Calculated properties

formula	symmetry	case	observed	method	result
ordered InP0.5As0.25Sb0.25	#156	-	-	r2SCANh	computed direct band gap 0.153 eV
PdRhIn2	#225	-	-	SCAN	computed bandgap energy 0.0 eV
Ca4AsSeSCl	I-4m2	+1% uniaxial strain along [100], other dimensions held	-	DFT-r2SCAN	strain energy 0.880 meV/atom; σ (uniaxial, tension positive) 1.096 GPa
Co2Sn2Si	P-3m1	-	-	WC	E_f -0.2 eV/atom
Cu3Si	#139	-	Cu3Si (phase not stated): resistivity = 53 μΩ cm (film, 293 K)	DFT-r2SCAN	ρ(300 K) 6 μΩ cm
ordered SnSe1.25Te0.75	#156	-	-	BEEF-vdW	E_f -0.1 eV/atom
W10AgAu	#12	-	-	DFT-PBEsol	density 18.66 g/cm³; mean distance to the closest neighbouring atom 2.672 Å; a-axis length 6.484 Å; lattice parameter b 8.907 Å; lattice constant c 6.800 Å; lattice parameter β (conventional cell) 103.8 degrees
MoWB	#63	-	-	DFT-PBEsol	E_f -0.3 eV/atom
Cs2SrCaCl6	Fm-3m	-	-	PET-MAD-S 1.6 (machine-learned potential)	bulk modulus 25 GPa
Mg2Ga2PN	#74	-	-	BEEF-vdW	computed bandgap energy 0.0 eV
ordered AlP0.4Sb0.6	#119	-	-	TASK	directional harmonic mean hole mass ⟨1/mh*⟩⁻¹ 0.282 m_e
Al2In2BiAsSb2	#42	-	-	DFT-r2SCAN	lowest optical phonon frequency at Γ (imaginary shown as negative) 48.27 cm⁻¹